Computed values

With r2SCAN meta-GGA, we obtain for GdCm(PO4)2 in I-4m2 a gap to the next-higher conduction band in the same spin channel of 0.00 eV, an opposite-spin CB edge relative to the overall CB minimum of 0.53 eV, a valence-band hole effective mass of 8.5 m0, a m*_DOS,h of 8.2 m0, an effective density of states in the valence band at 300 K of 5.9e+20 per cm³ and an energy separation to the next valence band of the same spin of 0.00 eV. With r2SCAN meta-GGA, we obtain for RbBeCmF6 in P2_1/m a gap to the next-higher conduction band in the same spin channel of 0.00 eV, a m*_DOS,h of 32 m0, an effective density of states in the valence band at 300 K of 4.5e+21 per cm³ and an energy separation to the next valence band of the same spin of 0.03 eV.